First-principles data

crystal & space group & method & result \\
\hline
CuAu-ordered GaCuS2 & - & DD-r2SCANH with spin-orbit coupling & DD-r²SCANH direct–fundamental gap difference E_g,dir − E_g 0.00 eV \\
Cs2MgSnCl6 & Fm-3m & r2SCAN+rVV10 & magnetization M 0.00 μB/atom \\